When gaseous La(SH) (name: (sulfanyl)lanthanum) is calculated with G0W0@ωB97X-D3(BJ)//ωB97X-D3(BJ) (remark: not checked against measurements; spin-contaminated), the binding energy of occupied level 1 (counted from the highest, with levels of like energy grouped) is 5.7 eV, the binding energy of occupied level 2 (counted from the highest, with levels of like energy grouped) is 9.3 eV, the binding energy of occupied level 3 (counted from the highest, with levels of like energy grouped) is 9.8 eV, the binding energy of occupied level 4 (counted from the highest, with levels of like energy grouped) is 13.2 eV, the binding energy of occupied level 5 (counted from the highest, with levels of like energy grouped) is 20.9 eV and the binding energy of occupied level 6 (counted from the highest, with levels of like energy grouped) is 26.4 eV.
We ran G0W0@ωB97X-D3(BJ)//ωB97X-D3(BJ) on gaseous AlH2(NiPr2) (name: (diisopropylamido)dihydridoaluminium) and found that its binding energy of occupied level 1 (counted from the highest, with levels of like energy grouped) is 8.4 eV.
When gaseous Si(NMe2)3(OH) (name: tris(dimethylamino)(hydroxy)silane) is calculated with G0W0@ωB97X-D3(BJ)//ωB97X-D3(BJ), the binding energy of occupied level 1 (counted from the highest, with levels of like energy grouped) is 8.3 eV, the binding energy of occupied level 2 (counted from the highest, with levels of like energy grouped) is 8.7 eV, the binding energy of occupied level 3 (counted from the highest, with levels of like energy grouped) is 11.6 eV, the binding energy of occupied level 4 (counted from the highest, with levels of like energy grouped) is 12.2 eV, the binding energy of occupied level 5 (counted from the highest, with levels of like energy grouped) is 12.4 eV and the binding energy of occupied level 6 (counted from the highest, with levels of like energy grouped) is 12.6 eV.
When gaseous Nb(NMe2) (name: (dimethylamido)niobium) is calculated with G0W0@ωB97X-D3(BJ)//ωB97X-D3(BJ) (remark: not checked against measurements), the binding energy of occupied level 1 (counted from the highest, with levels of like energy grouped) is 6.5 eV, the binding energy of occupied level 2 (counted from the highest, with levels of like energy grouped) is 6.5 eV, the binding energy of occupied level 3 (counted from the highest, with levels of like energy grouped) is 8.6 eV, the binding energy of occupied level 4 (counted from the highest, with levels of like energy grouped) is 11.3 eV, the binding energy of occupied level 5 (counted from the highest, with levels of like energy grouped) is 13.0 eV and the binding energy of occupied level 6 (counted from the highest, with levels of like energy grouped) is 13.8 eV.
When gaseous SiMe3(dmp) (name: (3-dimethylaminopropyl)trimethylsilane) is calculated with G0W0@ωB97X-D3(BJ)//ωB97X-D3(BJ), the binding energy of occupied level 1 (counted from the highest, with levels of like energy grouped) is 8.5 eV, the binding energy of occupied level 2 (counted from the highest, with levels of like energy grouped) is 10.1 eV, the binding energy of occupied level 3 (counted from the highest, with levels of like energy grouped) is 10.7 eV, the binding energy of occupied level 4 (counted from the highest, with levels of like energy grouped) is 11.9 eV, the binding energy of occupied level 5 (counted from the highest, with levels of like energy grouped) is 12.1 eV and the binding energy of occupied level 6 (counted from the highest, with levels of like energy grouped) is 12.8 eV.
We ran G0W0@ωB97X-D3(BJ)//ωB97X-D3(BJ) on gaseous RuCp(CO) (name: carbonyl(cyclopentadienyl)ruthenium) (remark: not checked against measurements) and found that its binding energy of occupied level 1 (counted from the highest, with levels of like energy grouped) is 6.6 eV, its binding energy of occupied level 2 (counted from the highest, with levels of like energy grouped) is 7.2 eV, its binding energy of occupied level 3 (counted from the highest, with levels of like energy grouped) is 7.6 eV, its binding energy of occupied level 4 (counted from the highest, with levels of like energy grouped) is 7.9 eV, its binding energy of occupied level 5 (counted from the highest, with levels of like energy grouped) is 8.3 eV and its binding energy of occupied level 6 (counted from the highest, with levels of like energy grouped) is 8.6 eV.
We ran G0W0@ωB97X-D3(BJ)//ωB97X-D3(BJ) on gaseous Mo(NMe2)4 (name: tetrakis(dimethylamido)molybdenum) (remark: not checked against measurements) and found that its binding energy of occupied level 1 (counted from the highest, with levels of like energy grouped) is 5.4 eV, its binding energy of occupied level 2 (counted from the highest, with levels of like energy grouped) is 7.7 eV, its binding energy of occupied level 3 (counted from the highest, with levels of like energy grouped) is 8.0 eV, its binding energy of occupied level 4 (counted from the highest, with levels of like energy grouped) is 9.5 eV, its binding energy of occupied level 5 (counted from the highest, with levels of like energy grouped) is 11.1 eV and its binding energy of occupied level 6 (counted from the highest, with levels of like energy grouped) is 11.5 eV.
When gaseous MoI2 (name: molybdenum diiodide) is calculated with G0W0@ωB97X-D3(BJ)//ωB97X-D3(BJ) (remark: not checked against measurements), the binding energy of occupied level 1 (counted from the highest, with levels of like energy grouped) is 8.3 eV, the binding energy of occupied level 2 (counted from the highest, with levels of like energy grouped) is 8.7 eV, the binding energy of occupied level 3 (counted from the highest, with levels of like energy grouped) is 9.3 eV, the binding energy of occupied level 4 (counted from the highest, with levels of like energy grouped) is 9.4 eV, the binding energy of occupied level 5 (counted from the highest, with levels of like energy grouped) is 9.9 eV and the binding energy of occupied level 6 (counted from the highest, with levels of like energy grouped) is 10.1 eV.